DFT results

La2Pt4Sn3Sb in No. 115; r2SCAN meta-GGA; average Bader volume of La 23.0 Å³; average Bader volume of Pt 25.3 Å³; average Bader volume of Sn 19.8 Å³; average Bader volume of Sb 22.0 Å³
Na3LiNp2S6 in No. 12; r2SCAN meta-GGA; average Bader volume of Na 9.4 Å³; average Bader volume of Li 4.2 Å³; average Bader volume of Np 18.9 Å³; average Bader volume of S 33.2 Å³
MgNi6Zn6 in No. 71; r2SCAN meta-GGA; average Bader volume of Mg 6.0 Å³; average Bader volume of Ni 13.0 Å³; average Bader volume of Zn 13.7 Å³
MnCo2Ni8 in C2/m; r2SCAN meta-GGA; average Bader volume of Mn 10.0 Å³; average Bader volume of Co 10.4 Å³; average Bader volume of Ni 11.0 Å³
ZrPd3In2 in No. 123; r2SCAN meta-GGA; average Bader volume of Zr 13.2 Å³; average Bader volume of Pd 19.9 Å³; average Bader volume of In 17.8 Å³
MoCo3Al2 in No. 123; r2SCAN meta-GGA; average Bader volume of Mo 14.1 Å³; average Bader volume of Co 15.9 Å³; average Bader volume of Al 5.2 Å³
La2Ir3Ge in R-3m; r2SCAN meta-GGA; average Bader volume of La 18.9 Å³; average Bader volume of Ir 20.6 Å³; average Bader volume of Ge 15.1 Å³
Ni3AgZn4 in No. 166; r2SCAN meta-GGA; average Bader volume of Ni 12.6 Å³; average Bader volume of Ag 16.0 Å³; average Bader volume of Zn 11.6 Å³